Q: What does r2SCAN give for Co4CdInGe4 in C2/m (remark: doubtful: the cell and its end members may not have kept one structure)?
A: The energy of mixing ΔE_mix (reference states: Co₂CdGe₂ and Co₂InGe₂, both in space group P3̄m1) is -3.775 meV atom⁻¹.